When Zn₅Y in #191 (geometry optimized at the r²SCAN level) is calculated with DFT-r2SCAN, the (ρ₀λ)_a, constant mean free path is 14.5 ×10⁻¹⁶ Ω m², the ρλ along the c axis at constant λ is 13.0 ×10⁻¹⁶ Ω m² and the ρλ product (constant mean free path, from the direction-averaged conductivity) is 14.0 ×10⁻¹⁶ Ω m².
When A15 Mo3Al in Pm-3n is calculated with TASK (remark: not checked against measurements), the ρ₀λ figure of merit in the constant-mean-free-path approximation is 14.6 ×10⁻¹⁶ Ω m².
When L21 AlTaNi₂ is calculated with DFT-r2SCAN (remark: not checked against measurements; the lattice has imaginary phonons at 295 K in one or more functionals), the ρ₀λ figure of merit in the constant-mean-free-path approximation is 12.0 ×10⁻¹⁶ Ω m².
When rock-salt LaS in #225 (geometry optimized at the r²SCAN level) is calculated with r2SCAN + spin-orbit coupling (remark: without dispersion, so weakly bound layers or chains may lie too far apart), the ρ₀λ figure of merit in the constant-mean-free-path approximation is 11.4 ×10⁻¹⁶ Ω m².
When CrB-type YSi in Cmcm (r2SCAN structure, axes c < a < b) is calculated with LAK, the (ρ₀λ)_a, constant mean free path is 59.2 ×10⁻¹⁶ Ω m², the ρλ along the b axis at constant λ is 33.7 ×10⁻¹⁶ Ω m², the ρλ along the c axis at constant λ is 8.25 ×10⁻¹⁶ Ω m² and the ρλ product (constant mean free path, from the direction-averaged conductivity) is 17.9 ×10⁻¹⁶ Ω m².
When Re₂SbO₆ in #15 (r²SCAN geometry, b < c < a setting) is calculated with LAK, the ρλ product (constant mean free path, from the direction-averaged conductivity) is 29.6 ×10⁻¹⁶ Ω m².
When TaTe₄ in #124 (geometry optimized at the r²SCAN level) is calculated with r2SCAN + spin-orbit coupling (remark: without dispersion, so weakly bound layers or chains may lie too far apart), the (ρ₀λ)_a, constant mean free path is 71.1 ×10⁻¹⁶ Ω m², the ρλ along the c axis at constant λ is 23.7 ×10⁻¹⁶ Ω m² and the ρλ product (constant mean free path, from the direction-averaged conductivity) is 42.7 ×10⁻¹⁶ Ω m².
We ran DFT-HSE06 on B2 AlOs (geometry optimized at the r²SCAN level) and found that its ρ₀λ figure of merit in the constant-mean-free-path approximation is 5.63 ×10⁻¹⁶ Ω m².
We ran DFT-r2SCAN on Rh₂Si in #62 (remark: not checked against measurements) and found that its (ρ₀λ)_a, constant mean free path is 15.5 ×10⁻¹⁶ Ω m², its ρλ along the b axis at constant λ is 16.0 ×10⁻¹⁶ Ω m², its ρλ along the c axis at constant λ is 11.4 ×10⁻¹⁶ Ω m² and its (ρ₀λ)_avg, average over transport directions, constant mean free path is 14.0 ×10⁻¹⁶ Ω m².
We ran DFT-PBEsol on La2Pd2Pb in P4/mbm (r2SCAN structure) and found that its (ρ₀λ)_a, constant mean free path is 20.3 ×10⁻¹⁶ Ω m², its ρλ along the c axis at constant λ is 17.1 ×10⁻¹⁶ Ω m² and its ρλ product (constant mean free path, from the direction-averaged conductivity) is 19.1 ×10⁻¹⁶ Ω m².
When Al₈Cu₄Y in #139 (geometry optimized at the r²SCAN level) is calculated with DFT-PBEsol, the (ρ₀λ)_a, constant mean free path is 17.4 ×10⁻¹⁶ Ω m², the ρλ along the c axis at constant λ is 16.8 ×10⁻¹⁶ Ω m² and the ρλ product (constant mean free path, from the direction-averaged conductivity) is 17.2 ×10⁻¹⁶ Ω m².
We ran TASK on Be₂Hf in #191 (remark: not checked against measurements; the lattice has imaginary phonons at 295 K in one or more functionals) and found that its (ρ₀λ)_a, constant mean free path is 10.2 ×10⁻¹⁶ Ω m², its ρλ along the c axis at constant λ is 7.20 ×10⁻¹⁶ Ω m² and its (ρ₀λ)_avg, average over transport directions, constant mean free path is 8.95 ×10⁻¹⁶ Ω m².